triclinic HfZr<sub>3</sub>O<sub>8</sub> (P1)
functional: PBEsol
cell volume per atom: 11.2 Å^3/atom